Computed values

compound  space group  system  functional  result
Mg$_2$Eu  -  (10$\bar{1}$0) surface slab, ~11 Å thick, outermost Eu replaced by Ca  r2SCAN  WF 3.11 eV
Pt$_5$In  #65  -  optB88-vdW  theoretical band gap 0.00 eV
(010)-oriented ScBi$_2$S$_4$Cl surface  #12  film thickness 3.9 Å  HISS  ionization potential 7.65 eV
ordered CuAlSe$_{0.5}$Te$_{1.5}$  #8  -  PBEsol  volume 25.5 A^3/atom
Fe$_3$GaAl$_2$  #123  -  PET-OMat-S (machine-learned potential)  volume 12.0 A^3/atom
TaAgS2  P63/mmc  -  PBEsol  formation energy per atom -0.85 eV atom⁻¹
Sr$_2$Ta$_2$O$_7$  #63  point defect As$_{\mathrm{O}}$ (site 4 of 5), 1 of 28 replaced  r²SCAN+D3(BJ)  cell spin magnetic moment 1 μ_B; maximum atom-resolved spin moment 0.438 μ_B
La2NSeF  C2/m  -  PBEsol  electron band mass 0.85 m0
(010)-oriented Al$_2$BAs$_3$ surface  #44  film thickness 22.8 Å  optPBE-vdW  ionization potential 4.81 eV
BaAuGe2  Cmcm  (100) surface, 11.8 Å film  r2SCAN  WF 3.31 eV
RuRhPtAl3  Amm2  -  r2SCAN  formation energy per atom -1.05 eV atom⁻¹
CaScSn6  P4/mmm  Hf substituting for Ca, 1 in 4  HSE06  N(E) within ~0.4 eV of E$_F$ 0.431 states/eV per atom